DFT results

compound & symmetry & case & method & remark & result \\
\hline
Cd2 Pt1 & Fm$\bar{3}$m, no. 225 & - & PBE & - & density of states within about 0.2 eV of the Fermi energy 0.304 states/eV per atom; average Fermi velocity 10.99 10⁵ m/s; G$_{Hill}$ 17.07 GPa; Young's modulus E in the Hill approximation 48.05 GPa; elastic tensor component C$_{11}$ 110.7 GPa; elastic tensor component C$_{12}$ 74.96 GPa \\
Fe1 Mn1 O6 Y2 & P$\bar{6}$m2, no. 187 & at 4 GPa & PBEsol & not the ground state & density of states within about 0.2 eV of the Fermi energy 0.310 states/eV per atom; spin polarisation near the Fermi level 20.74 %; highest spin magnetic moment among all atomic sites 3.062 μ_B \\
half-Heusler NiZnSb & - & +1.5% uniaxial deformation along [111], cell otherwise fixed & PBEsol & - & density of states within about 0.2 eV of the Fermi energy 0.379 states/eV per atom; average Fermi velocity 8.316 10⁵ m/s; E$_{strain}$ 1.774 meV/atom; uniaxial stress σ (positive in tension) 2.411 GPa \\
Al1 La2 O6 Ru1 & I4/m, no. 87 & -2.4% [001] uniaxial strain & PBE & - & density of states within about 0.2 eV of the Fermi energy 0.369 states/eV per atom; spin polarisation near the Fermi level -91.32 %; highest spin magnetic moment among all atomic sites 0.542 μ_B; E$_{strain}$ 5.290 meV/atom; uniaxial stress σ (positive in tension) -6.599 GPa \\
gray tin (Sn) & - & - & LDA & - & density of states within about 0.2 eV of the Fermi energy 0.067 states/eV per atom \\
F1 H1 Y1 & F$\bar{4}$3m, no. 216 & keeping the ScHF lattice & PBE & - & density of states within about 0.2 eV of the Fermi energy 0.350 states/eV per atom; average Fermi velocity 4.903 10⁵ m/s \\
Pt2GeSi & P4/mmm & on the lattice of Ni2GeSi & r²SCAN & - & density of states within about 0.2 eV of the Fermi energy 0.314 states/eV per atom; average Fermi velocity 9.141 10⁵ m/s \\
N2 Sn1 V1 & R$\bar{3}$m, no. 166 & - & PBE & - & density of states within about 0.2 eV of the Fermi energy 0.357 states/eV per atom; average Fermi velocity 4.621 10⁵ m/s \\